| compound | space group | method | result |
|---|---|---|---|
| Ca3TaO6 | R-3 | r²SCAN | mean Bader atomic volume of calcium 12.1 Å3; mean Bader atomic volume of tantalum 9.0 Å3; mean Bader atomic volume of oxygen 16.3 Å3 |
| Cu3Mn3O8 | P43212 | r²SCAN+U | mean Bader atomic volume of copper 11.2 Å3; mean Bader atomic volume of manganese 6.8 Å3; mean Bader atomic volume of oxygen 11.1 Å3 |
| Sc₄Nb₂C₃Bi₃ | C2/c, no. 15 | r²SCAN | mean Bader atomic volume of scandium 10.8 Å3; mean Bader atomic volume of niobium 15.3 Å3; mean Bader atomic volume of carbon 15.9 Å3; mean Bader atomic volume of bismuth 31.2 Å3 |
| CsBeAuS₂ | Cmme, no. 67 | r²SCAN+rVV10 | mean Bader atomic volume of cesium 35.1 Å3; mean Bader atomic volume of beryllium 2.1 Å3; mean Bader atomic volume of gold 23.8 Å3; mean Bader atomic volume of sulfur 28.6 Å3 |